Simulation summary

| Crystal | Space group | Case | Theory | Remark | Result |
|---|---|---|---|---|---|
| Au2PtMg3Sc3 | P-62m, hexagonal | - | r²SCAN | - | V_zz at the Pt nucleus 7.40 ×10²¹ V/m²; η of the EFG at Pt 0.00; V_zz at the Au nucleus -2.91 ×10²¹ V/m²; η of the EFG at Au 0.00 |
| a-Ge7Te31Se62 | - | - | r²SCAN | - | static k value 13.545 |
| SnNb2O6 | C2/c | Ni on Nb's site, in the growth that favours it most | r2SCAN with HSE06 band edges | - | ΔE_f(q = -1) with the Fermi energy at the VBM 5.38 eV; ΔE_f(q = -2) with the Fermi energy at the VBM 5.45 eV; ΔE_f(q = -3) with the Fermi energy at the VBM 5.75 eV |
| Ta6C3N | R3, rhombohedral | - | r²SCAN | - | CIE 1976 a,b chroma 5 |
| ordered Sb2Se2.25S0.75 | P-1, triclinic | - | r2SCAN+rVV10 and r2SCAN | - | effective mass of the hole polaron 1.5 m_0 |
| ordered Bi2Se2.5S0.5 | C2/m, monoclinic | holes | HSE06 with spin–orbit coupling | - | maximum PF/τ at 300 K 18 ×10¹⁰ W/(m K² s); maximum PF/τ at 600 K 31 ×10¹⁰ W/(m K² s) |
| VCa2O3 | Immm, orthorhombic | - | r2SCAN with spin–orbit coupling | - | magnetocrystalline anisotropy constant 0.040 MJ/m³; magnetic anisotropy energy (MAE) 0.019 meV per magnetic atom |
| film of Nb2Se3 on InGaAs2(001) | - | - | r2SCAN with HSE06 band edges | this method failed its lab check | n-SBH -0.02 eV; p-SBH 0.54 eV |
| AlAs0.8125P0.1875/In0.4375Al0.5625P on AlAs(001) | - | - | HSE06 with spin–orbit coupling | - | conduction-band edge of In0.4375Al0.5625P above that of AlAs0.8125P0.1875 0.091 eV |
| RhNi5Fe6 | Cmmm, orthorhombic | - | r2SCAN with spin–orbit coupling | - | magnetocrystalline anisotropy constant 0.065 MJ/m³; magnetic anisotropy energy (MAE) 0.0051 meV per magnetic atom |
| Ni5MnSb | P4/mmm, tetragonal | - | r2SCAN with spin–orbit coupling | - | magnetocrystalline anisotropy constant -0.013 MJ/m³; magnetic anisotropy energy (MAE) -0.0036 meV per magnetic atom |
| HgPbTeO6 | P-31c, trigonal | - | r²SCAN | - | V_zz at the Hg nucleus 0.53 ×10²¹ V/m²; η of the EFG at Hg 0.00; unsigned quadrupole coupling constant (QCC) of Hg 4.94 MHz; highest nuclear quadrupole resonance frequency of mercury 2.47 MHz |
| NaNiIrO4 | Imma | - | r2SCAN+U | - | total m_s (with SOC) 0.09 μB per formula unit |
| magnesium acetylide | P4_2/mnm, tetragonal | holes | HSE06 with spin–orbit coupling | - | Seebeck coefficient (1e+18 cm⁻³ doping, 300 K) 734 μV K⁻¹; Seebeck coefficient (1e+19 cm⁻³ doping, 300 K) 536 μV K⁻¹; Seebeck coefficient (1e+20 cm⁻³ doping, 300 K) 340 μV K⁻¹; Seebeck coefficient (1e+21 cm⁻³ doping, 300 K) 158 μV K⁻¹ |
| Fe2CoNi8 | C2/m | - | r2SCAN with spin–orbit coupling | - | magnetocrystalline anisotropy constant 0.078 MJ/m³; magnetic anisotropy energy (MAE) 0.0053 meV per magnetic atom; μ₀H_a 0.15 T; hardness parameter κ 0.23; upper limit of the energy product 140 kJ/m³ |
| GeNb2O6 | C2/c, monoclinic | - | r2SCAN with spin–orbit coupling | - | intrinsic σ/τ along the most conductive axis at 900 K 4.2e-05 ×10¹⁸ per Ω m s; undoped electrical conductivity over relaxation time along the second principal axis at 900 K 1.8e-05 ×10¹⁸ per Ω m s; σ/τ (no doping, third principal direction, T = 900 K) 1.7e-05 ×10¹⁸ per Ω m s |
| In5Pd6Mn | Cmmm, orthorhombic | - | r2SCAN with spin–orbit coupling | - | magnetocrystalline anisotropy constant 0.044 MJ/m³; magnetic anisotropy energy (MAE) 0.056 meV per magnetic atom; μ₀H_a 0.43 T; hardness parameter κ 0.92; upper limit of the energy product 13 kJ/m³ |
| BiPtY4 | P2_1/m, monoclinic | - | r²SCAN | - | computed bandgap 0.00 eV |
| V3Mo2Cr2 | C2/m | - | r2SCAN with spin–orbit coupling | - | magnetocrystalline anisotropy constant 0.013 MJ/m³; magnetic anisotropy energy (MAE) 0.0026 meV per magnetic atom |
| Au2SeCl2 | P-1 | - | r2SCAN+rVV10 shifted to the HSE06 gap | - | refractive index at a wavelength of 589 nm 2.73 |
| AgOs4Zr5 | P4/mmm, tetragonal | neutral vacancy on the Ag sublattice, Ag-rich | r²SCAN | ends as Os on Ag's site beside a vacancy of Os | E_f 0.56 eV |
| Al3Au4ScLa2 | P-4m2, tetragonal | - | r²SCAN | - | η of the EFG at La 0.03 |
| MoNb2O8 | P1, triclinic | W atom occupying a Nb lattice site, under growth conditions most conducive to the defect, on the 1a site at (0, 0, 0) | r2SCAN with HSE06 band edges | further charges may be stable | ΔE_f(q = +1) with the Fermi energy at the VBM -2.26 eV |
| AlPd3Mn2 | P2/m, monoclinic | - | r2SCAN with spin–orbit coupling | - | orbital moment μ_L of Mn with magnetisation parallel to [4 0 −1] 0.011 μB; orbital magnetic moment of manganese with spins along the b axis 0.012 μB |